Within rev-vdW-DF2, SiClI3(ads) → SiClI2(ads) + I(ads) on TiSi(210) (Si termination, b < c < a setting) (remark: this method missed its lab check; it probably has a faster way to split) is found to have an energy of the transition state relative to the gas-phase reactant of -2.21 eV.